DFT results

Hf2SiGe (Pmn21) / PET-OMat-S (machine-learned potential) / heat of formation: -0.70 eV atom⁻¹